Computed values

## Ga4Au3NiCa2 (P-4m2), (100)-plane biaxial strain: +3.6%
DFT (LDA) results
calculated bandgap: 0.00 eV